DFT results

With RPBE//rev-vdW-DF2, we obtain for the surface reaction Mo((CH$_3$)$_3$CN)2Cl$_2$(a) → Mo((CH$_3$)$_3$CN)2Cl(a) + Cl(a) on Mo(110) with a preadsorbed B density of 24.0 nm⁻² (1.75 nm² cell) (remark: the barrier may be far too high, as the path may not begin at the reactant's lowest pose; the search may have missed a lower arrangement of the layer; no saddle was found on the path) an apparent activation energy along the proposed path, relative to the reactant in the gas phase of 0.64 eV.